First-principles data

Formula; Space group; Method; Calculated energy band gap [eV]
Sr2Ca2Sb2Te; I4/mmm; TPSSh; 1.05